DFT results

Within r2SCAN on HSE06 geometries, cobalt substituting for zirconium (Co_{Zr}) in monoclinic ZrO2 (P21/c) (charge -2, spin 3/2, about C1 symmetry, nucleus: O with 3 Zr at 2.10 to 2.22 Å and 1 Co at 2.25 Å, 2.25 Å from the atom with the most spin) (remark: in a test radical the isotropic part was over 25% off the all-electron value) is found to have an isotropic ¹⁷O hyperfine coupling a of -10.2 MHz and an axial ¹⁷O hyperfine coupling b (A∥ = a + 2b) of -2.68 MHz.
Rh on Ti's site in tetragonal SrTiO3 (I4/mcm) (charge +1, spin 1, about C1 symmetry, nucleus: O with 1 Ti at 1.93 Å, 1 Rh at 1.99 Å and 2 Sr at 2.67 to 2.70 Å, 1.99 Å from the atom with the most spin) was studied in DD-PBE0 on HSE06 geometries (remark: some of the distortion may be the host's own), where its isotropic ¹⁷O hyperfine coupling a equals -0.17 MHz, its axial ¹⁷O hyperfine coupling b (A∥ = a + 2b) equals -2.67 MHz, its quadrupole coupling eQVzz/h of ¹⁷O equals -5.53 MHz and its net spin on the atom (in its Voronoi cell) equals 0.023 electrons.